DFT results

Na18LiSr2Mg19RhBi19 [P1]
functional: r2SCAN+rVV10
formation energy per atom: -0.5 eV/atom

La6ZnSnN2 [Fm-3m, No. 225]
functional: r2SCAN
theoretical band gap: 0.0 eV

W35C37 [Cm, No. 8]
functional: LDA
formation energy per atom: -0.1 eV/atom

Li3InV2O8 [R3]
functional: r2SCAN
mean atomic volume: 13 Å^3/atom

NbGeAs [Pnma, No. 62], point defect H_i
functional: r2SCAN
remark: in a cell of 24 atoms
interstitial hydrogen binding energy: -1.26 eV
relaxation volume of one H interstitial: 6.4 Å3

MgV4O8 [Imm2, No. 44], (001) face
functional: r2SCAN
surface energy per unit area: 0.7 J/m^2

CeFeGe2 [P21/m, No. 11], point defect V_Fe^{×}, under iron-rich conditions
functional: r2SCAN
energy of formation: 0.4 eV

NaCaOF [P4/mmm]
functional: r2SCAN
compression modulus: 86 GPa